Computed values

crystal & symmetry & system & functional & remark & result \\
\hline
YPaAs2 & R-3m & (10-14) surface, slab: large & RPBE & - & adsorption energy of atomic hydrogen at the GGA-RPBE level 0.16 eV; ΔE_CO* (RPBE) -1.19 eV; RPBE adsorption energy of H relative to that of CO 1.35 eV \\
Ti$_{3}$TaC$_{4}$ & #12 & - & RPBE & - & adsorption energy of atomic hydrogen at the GGA-RPBE level -0.09 eV \\
Ti2NS2 & P-3m1 & (0001) surface, slab: large & RPBE & - & adsorption energy of atomic hydrogen at the GGA-RPBE level 0.59 eV \\
Sc$_{5}$Se$_{5}$S$_{3}$(001) & #4 & - & RPBE & - & adsorption energy of atomic hydrogen at the GGA-RPBE level 0.30 eV; ΔE_OH* (RPBE) 0.02 eV; RPBE adsorption energy of H relative to that of OH 0.28 eV \\
ScPt$_{8}$(301) & #139 & slab: large & RPBE & - & adsorption energy of atomic hydrogen at the GGA-RPBE level -0.48 eV; adsorption energy of atomic oxygen at the GGA-RPBE level 0.66 eV; DFT-RPBE ΔΔE_ads(H − O) -1.14 eV \\
WGa$_{4}$(110) & #229 & - & RPBE & - & adsorption energy of atomic hydrogen at the GGA-RPBE level -0.21 eV \\
Rh7CuGe8 & Pm & (021) surface & RPBE & - & adsorption energy of atomic hydrogen at the GGA-RPBE level -0.16 eV \\
Rh$_{2}$SnTe(100) & #14 & - & RPBE & - & adsorption energy of atomic hydrogen at the GGA-RPBE level 0.08 eV \\
NiSn(100) & #12 & - & RPBE & - & adsorption energy of atomic hydrogen at the GGA-RPBE level -0.38 eV; adsorption energy of atomic chlorine at the GGA-RPBE level -0.64 eV; DFT-RPBE ΔΔE_ads(H − Cl) 0.26 eV \\
K$_{2}$MgSnO$_{4}$(10$\bar{1}$) & #13 & - & RPBE & relaxed again to a volume 8% larger than its try's & adsorption energy of atomic hydrogen at the GGA-RPBE level 0.03 eV \\
KHf$_{5}$Se$_{8}$(20$\bar{1}$) & #12 & slab: large & RPBE & - & adsorption energy of atomic hydrogen at the GGA-RPBE level 0.03 eV; adsorption energy of atomic sulfur at the GGA-RPBE level -1.08 eV; DFT-RPBE ΔΔE_ads(H − S) 1.11 eV \\
MnCoAs2 & P-6m2 & (10-13) surface, slab: large & RPBE & - & adsorption energy of atomic hydrogen at the GGA-RPBE level -0.11 eV; adsorption energy of atomic sulfur at the GGA-RPBE level -0.96 eV; DFT-RPBE ΔΔE_ads(H − S) 0.85 eV \\
NbGe2 & P6222 & (11-21) surface, slab: large & RPBE & - & adsorption energy of atomic hydrogen at the GGA-RPBE level -0.01 eV \\
Ni$_{3}$SnGe$_{2}$ & #71 & slab: large & RPBE & - & adsorption energy of atomic hydrogen at the GGA-RPBE level -0.26 eV \\
ScTi2TaN4 & I4/mmm & (100) surface, slab: large & RPBE & - & adsorption energy of atomic hydrogen at the GGA-RPBE level -0.30 eV \\
NiAlSi(111) & #216 & - & RPBE & - & adsorption energy of atomic hydrogen at the GGA-RPBE level -0.45 eV \\
CoSbAs(100) & #14 & - & RPBE & - & adsorption energy of atomic hydrogen at the GGA-RPBE level 0.04 eV \\
CuNi$_{2}$Se$_{6}$(001) & #61 & slab: large & RPBE & - & adsorption energy of atomic hydrogen at the GGA-RPBE level 0.36 eV; ΔE_CO* (RPBE) -0.42 eV; RPBE adsorption energy of H relative to that of CO 0.78 eV \\
ScMn$_{6}$Sn$_{7}$(0001) & #160 & slab: large & RPBE & - & adsorption energy of atomic hydrogen at the GGA-RPBE level -0.32 eV; adsorption energy of atomic chlorine at the GGA-RPBE level -0.58 eV; DFT-RPBE ΔΔE_ads(H − Cl) 0.26 eV \\
Ti$_{6}$Ta$_{3}$Au$_{4}$C$_{6}$(0001) & #166 & - & RPBE & - & adsorption energy of atomic hydrogen at the GGA-RPBE level 0.44 eV \\
Ni$_{4}$Pt$_{5}$(301) & #139 & slab: large & RPBE & - & adsorption energy of atomic hydrogen at the GGA-RPBE level -0.38 eV; adsorption energy of atomic oxygen at the GGA-RPBE level 0.85 eV; DFT-RPBE ΔΔE_ads(H − O) -1.23 eV \\
NiCu$_{2}$ZnSb$_{2}$ & #24 & - & RPBE & relaxed again to a volume 9% larger than its try's & adsorption energy of atomic hydrogen at the GGA-RPBE level 0.07 eV \\
TaSiSb(001) & #129 & slab: large & RPBE & - & adsorption energy of atomic hydrogen at the GGA-RPBE level 0.17 eV; ΔE_CO* (RPBE) -0.38 eV; RPBE adsorption energy of H relative to that of CO 0.55 eV \\
SrCaNi$_{3}$(0001) & #164 & slab: large & RPBE & - & adsorption energy of atomic hydrogen at the GGA-RPBE level -0.52 eV; ΔE_CO* (RPBE) -0.44 eV; RPBE adsorption energy of H relative to that of CO -0.08 eV \\